Ni7RuSi12 [No. 21]; DFT (r2SCAN) (remark: doubtful: the cell and its end members may not have kept one structure); mixing energy relative to Ru2Si3 and Ni2Si3 in the P-4c2 structure: 28.60 meV/atom